At the HSE06@PBE level, ordered GaAs$_{0.8}$Sb$_{0.2}$ [Cm, No. 8] (uniaxial [010] strain of +3%) (remark: doubtful: a single step from semilocal orbitals may not be sound here) shows a computed E$_{gap}$ of 0.64 eV.
Experimentally, unstrained TlPr3 (Cu3Au type, Pm-3m) has a saturation moment per atom of 0.563 μB (approximate value, per Pr). At the r²SCAN level, TlPr$_3$ [Pm$\bar{3}$m, No. 221] (lattice fixed to that of La$_3$Tl) shows a total magnetic moment per atom of 2.12 μ_B/atom.